- LaAuGe in P-6m2: DFT-HSE06 computed band gap 0.00 eV